Compound  Space group  Functional  Result
Ta5VC6  C2/m  r2SCAN  log moment slope with log volume 3.73; hydrostatic bulk modulus 314 GPa
ZrMn2Al10  Cmcm  r2SCAN  nearest neighbours (Mn–Al) 2.52 Å; nearest neighbours (Al–Al) 2.59 Å; nearest neighbours (Zr–Al) 3.03 Å